First-principles data

r2SCAN gives RhIrPt2 (Pmm2) an average net Bader charge per Rh atom of 0.20 e, an average net Bader charge per Ir atom of 0.05 e and an average net Bader charge per Pt atom of -0.13 e.
r2SCAN predicts that ZrNi₃As₂ (C2/m) has an average net Bader charge per Zr atom of 1.67 e, an average net Bader charge per Ni atom of -0.08 e and an average net Bader charge per As atom of -0.71 e.
r2SCAN+U gives RbGdNiO₃ (Cmcm) an average net Bader charge per Rb atom of 0.85 e, an average net Bader charge per Gd atom of 2.09 e, an average net Bader charge per Ni atom of 1.11 e and an average net Bader charge per O atom of -1.35 e.
r2SCAN gives LaNi₂Cu₉ (I4₁/amd) an average net Bader charge per La atom of 1.60 e, an average net Bader charge per Ni atom of -0.22 e and an average net Bader charge per Cu atom of -0.13 e.
r2SCAN gives Ce2YN3 (Immm) an average net Bader charge per Ce atom of 1.78 e, an average net Bader charge per Y atom of 1.91 e and an average net Bader charge per N atom of -1.82 e.
r2SCAN+rVV10 predicts that C12H8N6O2S2 (P-1) has an average net Bader charge per C atom of 0.24 e, an average net Bader charge per H atom of 0.18 e, an average net Bader charge per O atom of -0.50 e, an average net Bader charge per N atom of -1.06 e and an average net Bader charge per S atom of 1.48 e.
r2SCAN predicts that Ta₅Ga₁₃ (Cmmm) has an average net Bader charge per Ta atom of 0.76 e and an average net Bader charge per Ga atom of -0.29 e.
r2SCAN predicts that MgPtCuAu (Pmmm) has an average net Bader charge per Mg atom of 1.64 e, an average net Bader charge per Pt atom of -0.99 e, an average net Bader charge per Cu atom of 0.14 e and an average net Bader charge per Au atom of -0.79 e.